Computed values

formula  space group  system  method  computed band gap [eV]
orthorhombic Sr2Rh3Sb4  Fmmm, orthorhombic  (001)-oriented surface, 6.6 Å film  DFT-r2SCAN  0.00
tetragonal Ti2CrCo  P4/mmm, tetragonal  (110)-oriented surface, 8.4 Å film  DFT-PBEsol  0.00
CrTiSiN  R3m  (11-20) surface, 5.8 Å film  DFT-HSE06  0.00
TiPd  -  (100) film, about 11 Å thick  DFT-PBEsol  0.00